First-principles data

Formula & System & Method & Remark & Result \\
\hline
W-for-Si substitution at the CSL interface of tetragonal MoSi2(110) and TiN(111) (Ti-terminated) & optimal segregation site, A = 0.71 nm² per solute, coincidence lattice of 4:9 surface meshes, azimuthal rotation 0.1°, TiN strained by 0.9% and 0.6% & r²SCAN & an idealized interface, with no sites tried inside the TiN & d_min(W-Si) at the W solute 2.61 angstrom; d_min(W-Mo) at the W solute 2.61 angstrom; d_min(W-Ti) at the W solute 2.68 angstrom; d_min(W-N) at the W solute 3.41 angstrom; Bader charge on the W solute atom -0.23 e; Hirshfeld magnetic moment of the tungsten solute 0.00 μB \\
zinc-blende indium phosphide & Cr replacing In (CrIn) & DD-RSH-CAM & may be too deep; unreliable, as a larger cell changes the relaxation energy greatly; this method missed its lab check on levels & lattice relaxation energy for electron capture by the 0 charge state 0.26 eV \\